{"formula": "PdAu4Al", "sg": "Amm2", "case": "(010) surface, 6.0 Å thick layer", "xc": "DFT (LDA)", "remark": "doubtful", "workfunction [eV]": 5.0}
{"formula": "Mo2RuCu", "sg": "P4mm", "case": "(110) surface, 6.7 Å thick layer", "xc": "DFT (r2SCAN)", "workfunction [eV]": 5.0}
{"formula": "Co2AlGe2", "case": "(0001) surface slab, thickness: approx. 9 Å, indexing: ordered cell, substitution: Ga for outermost Ge", "xc": "SCAN+rVV10", "workfunction [eV]": 5.0}
{"formula": "Mg3PdAu", "sg": "Cmcm", "case": "(010) surface, 7.9 Å thick layer", "xc": "DFT-PBEsol", "workfunction [eV]": 3.3}
{"formula": "Hf2GaC", "sg": "R-3m", "case": "(11-20) surface, 8.1 Å film", "xc": "DFT (r2SCAN)", "workfunction [eV]": 3.3}
{"formula": "Au2GeBi2", "sg": "P-1", "case": "(001) surface, 9.0 Å thick layer", "xc": "HLE17", "workfunction [eV]": 4.6}
{"formula": "PdNi2Sn4", "sg": "C2/m", "case": "(001) surface, 10.1 Å thick layer", "xc": "DFT-PBEsol", "workfunction [eV]": 4.4}
{"formula": "CaLaPdAu", "sg": "F-43m", "case": "(110) surface, 5.1 Å thick layer", "xc": "DFT (r2SCAN)", "workfunction [eV]": 2.6}
{"formula": "silicon phosphide", "case": "neutral Si vacancy in a sheet, periodic cell with 64 atoms", "xc": "DFT-PBEsol", "workfunction [eV]": 5.6}
{"formula": "CaMgIn", "sg": "Pnma", "case": "(001) surface, 8.7 Å film", "xc": "DFT (LDA)", "workfunction [eV]": 3.3}
{"formula": "Hf3Si2", "sg": "P4/mbm", "case": "(101) surface, 4.8 Å thick layer", "xc": "DFT-PBEsol", "workfunction [eV]": 3.8}
{"formula": "K2VBr6", "sg": "C2/m", "case": "(001) surface, 17.8 Å thick layer", "xc": "DFT-PBEsol", "workfunction [eV]": 5.4}